Computed values

Formula  Case  Method  Remark  Result
non-symmetric 90° grain boundary on (1 0 1)_1/(1 1 -2)_2 in RhSi of the MnP type  -  r2SCAN meta-GGA  -  V$_{xs}$/A 0.12 angstrom; minimum Si-Si internuclear distance 2.30 angstrom; shortest silicon-rhodium distance 2.30 angstrom; minimum Rh-Rh internuclear distance 2.65 angstrom
asymmetric 40.5° grain boundary (5 -14 3)/(-5 -13 6) (Σ23) in CsCl-type ScAl  -  r2SCAN meta-GGA  may depend on the cell's size  V$_{xs}$/A 0.37 angstrom; minimum Al-Al internuclear distance 2.55 angstrom; shortest aluminum-scandium distance 2.68 angstrom; minimum Sc-Sc internuclear distance 3.02 angstrom
asymmetric 26.5° grain boundary (7 -12 4)/(-13 -6 2) (Σ19) in fcc Cu  -  r2SCAN meta-GGA  may depend on the cell's size  V$_{xs}$/A 0.21 angstrom; minimum Cu-Cu internuclear distance 2.30 angstrom
asymmetric 52.2° grain boundary (3 -4 0)/(2 -11 10) (Σ75) in bcc W  -  r2SCAN meta-GGA  -  V$_{xs}$/A 0.27 angstrom; minimum W-W internuclear distance 2.43 angstrom
Rh-rich APB on (1 0 0) with R = 1/2[1 -1 1] in CsCl-type RhAl  -  r2SCAN meta-GGA  -  excess volume per area (against the perfect crystal with as many atoms) 0.26 Å; minimum Al-Al internuclear distance 2.98 angstrom; shortest aluminum-rhodium distance 2.50 angstrom; minimum Rh-Rh internuclear distance 2.84 angstrom
non-symmetric 96° grain boundary on (3 -2 5)_1/(-4 1 -5)_2 in NiSi of the MnP type  -  r2SCAN meta-GGA  a lower structure may exist  V$_{xs}$/A 0.15 angstrom; minimum Si-Si internuclear distance 2.47 angstrom; shortest silicon-nickel distance 2.20 angstrom; minimum Ni-Ni internuclear distance 2.40 angstrom
55.9°/[110] asymmetric tilt boundary joining the (-1 1 11) plane of one grain to the (-7 7 5) plane of the other in CsCl-type NiAl  -  r2SCAN meta-GGA  -  V$_{xs}$/A 0.31 angstrom; minimum Al-Al internuclear distance 2.69 angstrom; shortest aluminum-nickel distance 2.26 angstrom; minimum Ni-Ni internuclear distance 2.37 angstrom
33.3°[111] (-1 7 -6)/(-2 3 -1) ATGB in fcc Ir  -  r2SCAN meta-GGA  -  V$_{xs}$/A 0.36 angstrom; minimum Ir-Ir internuclear distance 2.45 angstrom
asymmetric 48.2° grain boundary (5 -7 1)/(-1 -1 1) (Σ15) in L12 Ni3Si  -  r2SCAN meta-GGA  -  V$_{xs}$/A 0.19 angstrom; minimum Si-Si internuclear distance 2.47 angstrom; shortest silicon-nickel distance 2.18 angstrom; minimum Ni-Ni internuclear distance 2.30 angstrom
the asymmetric 33.6° grain boundary (-2 -13 5)/(-3 -3 2) (Σ33) in CsCl-type IrAl  -  r2SCAN meta-GGA  a lower structure may exist  V$_{xs}$/A 0.49 angstrom; minimum Al-Al internuclear distance 2.56 angstrom; shortest aluminum-iridium distance 2.44 angstrom; minimum Ir-Ir internuclear distance 2.55 angstrom
asymmetric 45.0° tilt grain boundary about [110], (-2 2 7)/(-5 5 3) in bcc Mo  -  r2SCAN meta-GGA  -  V$_{xs}$/A 0.26 angstrom; minimum Mo-Mo internuclear distance 2.40 angstrom
asymmetric 51.7° grain boundary (6 -8 5)/(2 0 -1) (Σ25) in fcc Rh  -  r2SCAN meta-GGA  -  V$_{xs}$/A 0.31 angstrom; minimum Rh-Rh internuclear distance 2.37 angstrom
asymmetric 46.4° grain boundary (12 -11 5)/(16 -3 -5) (Σ29) in fcc Al  -  r2SCAN meta-GGA  a lower structure may exist  V$_{xs}$/A 0.41 angstrom; minimum Al-Al internuclear distance 2.61 angstrom
24.7°/[110] asymmetric tilt boundary joining the (-6 6 5) plane of one grain to the (-7 7 1) plane of the other in CsCl-type RuAl  -  r2SCAN meta-GGA  -  V$_{xs}$/A 0.32 angstrom; minimum Al-Al internuclear distance 2.48 angstrom; shortest aluminum-ruthenium distance 2.32 angstrom; minimum Ru-Ru internuclear distance 2.33 angstrom
the Al-rich antiphase boundary on (1 0 0) with displacement vector 1/2[1 -1 0] in L12 Al3Sc  -  r2SCAN meta-GGA  -  excess volume per area (against the perfect crystal with as many atoms) 0.05 Å; minimum Al-Al internuclear distance 2.82 angstrom; shortest aluminum-scandium distance 2.88 angstrom; minimum Sc-Sc internuclear distance 4.09 angstrom
C11b WSi$_2$ (-1 1 -10)/(1 0 1) 56° asymmetric grain boundary  -  r2SCAN meta-GGA  a lower structure may exist  V$_{xs}$/A 0.39 angstrom; minimum Si-Si internuclear distance 2.25 angstrom; shortest silicon-tungsten distance 2.45 angstrom; minimum W-W internuclear distance 2.94 angstrom
asymmetric 43.1° grain boundary (3 -15 5)/(13 -9 3) (Σ37) in fluorite CoSi2  -  r2SCAN meta-GGA  -  V$_{xs}$/A 0.08 angstrom; minimum Si-Si internuclear distance 2.37 angstrom; shortest silicon-cobalt distance 2.17 angstrom; minimum Co-Co internuclear distance 2.52 angstrom
asymmetric 21.8° tilt grain boundary about [0001], (5 -8 3 0)/(1 -1 0 0) in hcp Ru  -  r2SCAN meta-GGA  -  V$_{xs}$/A 0.30 angstrom; minimum Ru-Ru internuclear distance 2.38 angstrom
the asymmetric 45° grain boundary (-3 0 -1)/(5 -3 4) in C11b MoSi2  -  r2SCAN meta-GGA  -  V$_{xs}$/A 0.38 angstrom; minimum Si-Si internuclear distance 2.29 angstrom; shortest silicon-molybdenum distance 2.33 angstrom; minimum Mo-Mo internuclear distance 3.01 angstrom
105° asymmetrical (3 -1 -4)//(-1 -5 4) grain boundary in TiSi$_2$ (C54)  with a the shortest axis and c the longest  r2SCAN meta-GGA  -  V$_{xs}$/A 0.10 angstrom; minimum Si-Si internuclear distance 2.29 angstrom; shortest silicon-titanium distance 2.45 angstrom; minimum Ti-Ti internuclear distance 2.90 angstrom
asymmetric 35.4° grain boundary (1 -4 1)/(-11 -4 5) (Σ27) in fluorite AuAl2  -  r2SCAN meta-GGA  -  V$_{xs}$/A 0.17 angstrom; minimum Al-Al internuclear distance 2.57 angstrom; shortest aluminum-gold distance 2.45 angstrom; minimum Au-Au internuclear distance 2.77 angstrom
asymmetric 52.2° grain boundary (5 -11 3)/(-5 -9 7) (Σ31) in fluorite NiSi2  -  r2SCAN meta-GGA  -  V$_{xs}$/A 0.34 angstrom; minimum Si-Si internuclear distance 2.30 angstrom; shortest silicon-nickel distance 2.17 angstrom; minimum Ni-Ni internuclear distance 2.43 angstrom
asymmetric 52.2° grain boundary (3 -4 0)/(2 -11 10) (Σ75) in bcc Nb  -  r2SCAN meta-GGA  may depend on the cell's size  V$_{xs}$/A 0.16 angstrom; minimum Nb-Nb internuclear distance 2.52 angstrom
asymmetric 35.4° grain boundary (1 -4 1)/(-11 -4 5) (Σ27) in L12 Al3Li  -  r2SCAN meta-GGA  -  V$_{xs}$/A 0.41 angstrom; minimum Li-Li internuclear distance 2.61 angstrom; shortest lithium-aluminum distance 2.51 angstrom; minimum Al-Al internuclear distance 2.54 angstrom